First-principles data

crystal  symmetry  case  method  bulk modulus B [GPa]
Mg₄Sn₃S₇  Imm2, #44  -  PET-OMAD-S (machine-learned potential)  65
Cr₃WTi₂C₆  C2/m, #12  -  SevenNet-0 (machine-learned potential)  240
Ca₂MgAg₄Al₃  P-4m2, #115  -  DFT-PBEsol  64
Hf₃Rh  Cmcm, #63  in the unit cell of Ti₃Rh  PET-OMat-S (machine-learned potential)  272
RhTeBr  P3m1  -  rev-vdW-DF2  33
RbGeBi  P6₃mc, #186  -  DFT-PBEsol  25
BeMg₃S₂Te₂  R3m, #160  -  DFT-PBEsol  50
PbSnTe₂  P4/mmm, #123  -  DFT (LDA)  50
Mo₂Co₃Al  Cmmm, #65  -  MACE-MPA-0 (machine-learned potential)  228
InScB2N4  I-42m  -  DFT-r2SCAN  219
BiGaSO₆  P312, #149  -  DFT-HSE06  173
ordered MnGa₀.₅Al₀.₅  P4/mmm, #123  -  DFT-PBEsol  168
VTe5  Cmcm  -  r2SCAN+rVV10  25
Sn₆Cd₂TeSe₇  I4/mmm, #139  -  PET-OMAD-S (machine-learned potential)  55
TaRuNi4  F-43m  -  SevenNet-0 (machine-learned potential)  227
PtNi2CuRu4  P4mm  -  MACE-MPA-0 (machine-learned potential)  254
FeGa₂Al₆  P-62m, #189  -  PET-OMat-S (machine-learned potential)  82
Ca₂Pt₂Li  Immm, #71  -  DFT-PBEsol  71
Pt₂AgCu₃  P4/mmm, #123  -  DFT-PBEsol  190
MgGa2SnN4  Pmm2  -  PET-OMAD-S (machine-learned potential)  145
Ca7Bi3O2  I4/mmm  -  DFT-PBEsol  44
lutetium orthotantalate (LuTaO₄)  Cmc2₁, #36  -  SevenNet-l3i5 (machine-learned potential)  114
Au₇Cu  Fmmm, #69  -  PET-OMat-S (machine-learned potential)  132
La₄Au₃Zn  Pmm2, #25  -  SevenNet-0 (machine-learned potential)  56